1. GaAlAsSb (P3m1, No. 156), biaxially strained by -1.5% in the (0001) plane: rSCAN volume 25.4 A^3/atom
2. Fe2Pt3Ni3 (P4mm, No. 99), biaxially strained by +1.5% in the (001) plane: MACE-MPA-0 (machine-learned potential) volume 13.4 A^3/atom